Simulation summary

trigonal SrMgO2 (P3121) (on the lattice of BaMgO2) was studied in DFT-HSE06 (remark: without LO-TO splitting), where its maximum zone-center phonon frequency (no LO-TO splitting) equals 572 cm^-1.